Calculated properties

Crystal	Symmetry	Case	Functional	Remark	Direct multiphonon electron capture cross-section at 300 K, charge state -2 [cm²]
4H-SiC	P6$_{3}$mc	C–F complex (C$_{Si}$–F$_{C}$), occupying the hexagonal Si and quasi-cubic (k) C sites, and after gaining an electron the hexagonal C and hexagonal Si sites, net magnetization 1 μB in charge state -2 and 0 μB in charge state -3, metastable in charge state -3	DD-r²SCAN + one-dimensional multiphonon theory with HSE06 coupling	one charge is never the lowest (negative U); depends on where the coupling is taken; such values missed their lab check badly, and real capture can be far faster	2.1e-20